Ga2Al4P5As (space group P3m1), -4.5% biaxial strain in the (0001) plane, other dimensions held by r2SCAN+D3(BJ) -> elastic strain energy 65.69 meV atom⁻¹, average in-plane stress (σxx + σyy)/2 (tensile > 0) -12.28 GPa
trigonal Zn3STe2 (space group P3m1, no. 156), -0.5% [1-100] uniaxial strain by Stillinger-Weber (force field) -> elastic strain energy 0.207 meV atom⁻¹, uniaxial stress (tension positive) -0.519 GPa
hexagonal BaCo2Si (space group P6_3/mmc, no. 194), -1.2% isotropic strain within the (0001) plane by PBEsol -> elastic strain energy 4.368 meV atom⁻¹, average in-plane stress (σxx + σyy)/2 (tensile > 0) -3.186 GPa
hexagonal YZnSn (space group P6_3/mmc, no. 194), +1% isotropic strain within the (0001) plane by r2SCAN (remark: doubtful) -> elastic strain energy 1.871 meV atom⁻¹